With transition-state theory on HSE06-D3(BJ)//r²SCAN+rVV10, we obtain for HfCl4 adsorbed on a full inhibitor layer of phenol (bound by phenol + OH* → C6H5O* + H2O; 4.1 per nm²) on amorphous SiO2 with 4.1 OH per nm² (1.45 nm² cell, gas at 10 Pa) (remark: not checked against measurements; one patch of a glass that a learned potential made; the slab has a lower form; with estimated vibrations) a log10 of the equilibrium fractional coverage by the intact molecule, ignoring reactions (250 °C) of -6.9.
Calculations on tetrakis(dimethylamido)molybdenum adsorbed on a full inhibitor layer of butanethiol (bound by BuSH → C4H9S* + ½ H2; 6.1 per nm²) on clean (110) facet of W (1.48 nm² periodic slab, gas held at 10 Pa) with transition-state theory on rev-vdW-DF2//r²SCAN+rVV10 (remark: not checked against measurements; with estimated vibrations) yield a log10 of the equilibrium fractional coverage by the intact molecule, ignoring reactions (250 °C) of -11.8.
With rev-vdW-DF2//r²SCAN+rVV10, we obtain for the reaction Si-H* + Ru(tmm)(CO)3 → Si-Ru(CO)3(tmm·H)* (Ru(tmm)(CO)3 = tricarbonyl(trimethylenemethane)ruthenium) at a full inhibitor layer of (dimethylamino)trimethylsilane (bound by SiMe3(NMe2) + H* → SiC3H9* + C2H7N; 3.4 per nm²), less one molecule per cell, on (2×1)-reconstructed Si(100) with each dimer capped by one OH and one H (OH groups all on the same side of the row) (in-plane cell area 1.18 nm²) (remark: not checked against measurements; its electronic state is in doubt) a transition-state energy (relative to the separated reactants) of 2.27 eV, an activation barrier (from the adsorbed state) of 2.97 eV and a shift of the transition-state energy by the inhibitor (inhibited less uninhibited surface, each at its best site) of 1.16 eV.
With transition-state theory on r²SCAN+rVV10, we obtain for (dimethylamino)trimethylsilane adsorbed on θ-TaN(0001), with a full layer of NH in the places of the next N (0.89 nm² cell, gas at 10 Pa) (remark: not checked against measurements; a structure isn't fully relaxed) a log10 of the equilibrium fractional coverage by the intact molecule, ignoring reactions (250 °C) of -7.6.
With transition-state theory on r²SCAN+rVV10, we obtain for MoCl5 adsorbed on a full inhibitor layer of butylsilane (bound by SiH3(nBu) → SiC4H11* + ½ H2; 5.6 per nm²) on clean TiN(100) (in-plane cell area 1.78 nm²) (remark: not checked against measurements; with estimated vibrations) a log10 of the prefactor of molecular desorption in s⁻¹ (400 °C) of 16.8.
With transition-state theory on optB88-vdW//r²SCAN+rVV10, we obtain for the reaction [C6H17N2Si]* + HfCp2Me2 → Me* + [C6H17N2Si]Hf(C5H5)2Me* (HfCp2Me2 = bis(cyclopentadienyl)dimethylhafnium) at a full inhibitor layer of bis(dimethylamino)dimethylsilane (bound by SiMe2(NMe2)2 → SiC6H17N2* + ½ H2; 1.9 per nm²) on clean (0001) facet of Ru (1.57 nm² periodic slab, gas held at 10 Pa) (remark: not checked against measurements; an unconfirmed saddle; with estimated vibrations) a log10 of the net rate per site in s⁻¹, ignoring competing reactions (150 °C) of -19.4, a log10 of the net rate per site in s⁻¹, ignoring competing reactions (250 °C) of -16.4 and a log10 of the net rate per site in s⁻¹, ignoring competing reactions (350 °C) of -15.4.
Calculations on the reaction O-H* + Hf(NEtMe)4 → O-Hf(NEtMe)3* + HNEtMe (Hf(NEtMe)4 = tetrakis(ethylmethylamido)hafnium) at a full inhibitor layer of ethanol (bound by EtOH + OH* → C2H5O* + H2O; 5.9 per nm²), less one molecule per cell, on amorphous HfO2 with 6.7 OH per nm² (1.19 nm² cell) with r²SCAN+rVV10 (remark: not checked against measurements; crowded by its periodic images; one patch of a glass that a learned potential made) yield an activation barrier (from the adsorbed state) of 2.20 eV.
Calculations on tetrakis(dimethylamido)hafnium adsorbed on a full inhibitor layer of trimethoxy(propyl)silane (bound by Si(nPr)(OMe)3 → SiC6H15O3* + ½ H2; 1.4 per nm²) on clean (0001) facet of Co (in-plane cell area 1.47 nm²) with r²SCAN+rVV10 yield a shortest distance from the molecule's H to an inhibitor's H of 2.23 Å, a height of the precursor's Hf above the undisturbed layer's top heavy atom of 1.3 Å and a net Bader charge of the adsorbed molecule of -0.01 e.
Calculations on the reaction Ru(PhEt)(Et-chd) → Ru(PhEt)* + Et-chd (Ru(PhEt)(Et-chd) = (1-ethyl-1,4-cyclohexadiene)(ethylbenzene)ruthenium) on clean amorphous Al2O3 (1.11 nm² periodic slab, gas held at 10 Pa) with transition-state theory on r²SCAN+rVV10 (remark: one patch of a glass that a learned potential made) yield a Arrhenius activation energy of desorption of the gaseous product (250 °C) of 0.83 eV, a log10 of the prefactor of desorption of the gaseous product in s⁻¹ (250 °C) of 16.8 and a log10 of the rate constant of desorption of the gaseous product in s⁻¹ (250 °C) of 8.8.
Calculations on the reaction [C6H5N]H* + Hf(NMe2)4 → [C6H5N]Hf(NMe2)3* + HNMe2 (Hf(NMe2)4 = tetrakis(dimethylamido)hafnium) at a full inhibitor layer of aniline (bound by aniline → C6H6N* + ½ H2; 3.7 per nm²), less one molecule per cell, on bare Cu(110) (1.08 nm² cell) with rev-vdW-DF2//r²SCAN+rVV10 (remark: not checked against measurements) yield a transition-state energy (relative to the separated reactants) of -0.31 eV, an activation barrier (from the adsorbed state) of 0.81 eV, a reaction energy (from the separated reactants to the adsorbed products) of -0.35 eV and a reaction energy (from the separated reactants to the separated products) of -0.42 eV.
With optB88-vdW//r²SCAN+rVV10, we obtain for the reaction O-H* + MoCl5 → O-MoCl4* + HCl at a full inhibitor layer of acetic acid (bound by AcOH + OH* → C2H3O2* + H2O; 4.1 per nm²), less one molecule per cell, on amorphous MoO3 with 4.1 OH per nm² (a model of molybdenum's native oxide) (1.46 nm² cell) (remark: not checked against measurements; a structure isn't fully relaxed; one patch of a glass that a learned potential made; the reference layer relaxed to a lower form) a reaction energy (from the separated reactants to the separated products) of -0.07 eV.
Calculations on dicarbonyl(methylcyclopentadienyl)(nitrosyl)molybdenum adsorbed on amorphous Ta2O5 film surface with an areal OH density of 4.7/nm² (in-plane cell area 1.27 nm²) with ωB97M-V//r²SCAN+rVV10 (remark: not checked against measurements; one patch of a glass that a learned potential made; the slab has a lower form) yield a molecular adsorption energy (negative if bound) of -1.48 eV.
Calculations on the reaction [C2H5S2]* + Ru(tmm)(CO)3 → [C2H5S2]Ru(tmm)(CO)2* + CO (Ru(tmm)(CO)3 = tricarbonyl(trimethylenemethane)ruthenium) at a full inhibitor layer of 1,2-ethanedithiol (bound by ethanedithiol + NH2* → C2H5S2* + NH3; 3.4 per nm²), less one molecule per cell, on amorphous Si3N4 with 4.3 NH2 and 4.3 NH per nm² (1.16 nm² cell) with r²SCAN+rVV10 (remark: not checked against measurements; its edge-sharing tetrahedra may be unusually reactive; one patch of a glass that a learned potential made; the reference layer relaxed to a lower form; the slab has a lower form) yield a reaction energy (from the separated reactants to the adsorbed products) of 0.34 eV and a reaction energy (from the separated reactants to the separated products) of 0.48 eV.
With transition-state theory on rev-vdW-DF2//r²SCAN+rVV10, we obtain for the reaction AlCl3 → AlCl* + Cl* + Cl* at a full inhibitor layer of butanethiol (bound by BuSH → C4H9S* + ½ H2; 5.9 per nm²) on clean (110) facet of Mo (1.54 nm² periodic slab, gas held at 10 Pa) (remark: not checked against measurements; from a constrained structure, not a true saddle; the inhibitors move aside, over an unknown barrier; the top may be a constrained point on the way into the layer; with estimated vibrations) a Arrhenius activation energy of the reaction from the adsorbed state (250 °C) of 2.34 eV, a log10 of the rate constant of the reaction from the adsorbed state in s⁻¹ (250 °C) of -9.9, a log10 of the reverse rate constant in s⁻¹ (250 °C) of -2.0 and a log10 of the forward rate per site in s⁻¹, ignoring the reverse reaction (250 °C) of -18.7.
With r²SCAN+rVV10, we obtain for tetrakis(dimethylamido)hafnium adsorbed on a full inhibitor layer of butanethiol (bound by BuSH + OH* → C4H9S* + H2O; 3.8 per nm²), less one molecule per cell, on disordered RuO2 layer on Ru(0001), with 3.8 OH per nm² (a model of ruthenium's native oxide) (1.57 nm² cell) (remark: not checked against measurements; includes a rearrangement of the surface; its electronic state is in doubt; one patch of a glass that a learned potential made; the reference layer relaxed to a lower form) a molecular adsorption energy (negative if bound) of -1.23 eV.
With optB88-vdW//r²SCAN+rVV10, we obtain for the reaction Mo(CO)6 → Mo(CO)5* + CO on Ge(100)-(2×1) with H-Ge-Ge-H surface dimers (one H per dimer atom) (in-plane cell area 1.28 nm²) (remark: r2SCAN+rVV10 missed its lab check on barriers) an activation barrier (from the adsorbed state) of 1.30 eV and a transition-state energy (relative to the separated reactants) of 0.76 eV.